{"compound": "Hf1 Mn2 P2", "space_group": "I4/mmm, No. 139", "system": "(100) face, 5.7 Å thick layer", "method": "r2SCAN+rVV10", "electron work function [eV]": 4.41}
{"compound": "La3Ti4O12", "space_group": "Amm2", "system": "neutral La vacancy (site 3 of 3), 38-atom cell", "method": "GGA-PBEsol", "density of states N(E) averaged over approximately EF ± 0.4 eV [states/eV per atom]": 0.450}
{"compound": "Bi2 Ca1 S4", "space_group": "R-3m, No. 166", "system": "atomically thin sheet, thickness 1 layer", "method": "r2SCAN+D3(BJ)", "cleaving energy [J/m²]": 0.30}
{"compound": "Co1 Cu3 Pt3", "space_group": "R3m, No. 160", "system": "(11-20) face, 6.6 Å thick layer", "method": "GGA-PBEsol", "mean distance to the closest neighbouring atom [Å]": 2.473, "z_max − z_min of the slab's atomic positions [Å]": 5.421, "minimum nearest-neighbour distance [Å]": 2.211}
{"compound": "Au2 Si2 Yb1", "system": "thin (100)-oriented layer, ~11 Å thick, outermost Au replaced by Ni", "method": "HSE", "electron work function [eV]": 4.02}
{"compound": "N8 Ru1 Sc7", "space_group": "P4/mmm, No. 123", "system": "two widely spaced dopants", "method": "WC", "density of states N(E) averaged over approximately EF ± 0.4 eV [states/eV per atom]": 0.266}
{"compound": "Zr2V3Cr", "space_group": "R-3m", "system": "Nb substituting for V, 1 in 12", "method": "GGA-PBEsol", "energy of substitution [eV]": 0.09}
{"compound": "Cd6 S5 Se1", "space_group": "P1, No. 1", "system": "chlorine-for-sulfur substitution (ClS) (site 2 of 3), 1/15 substitution", "method": "MACE-MPA-0 (machine-learned potential)", "energy of substitution [eV]": -0.24}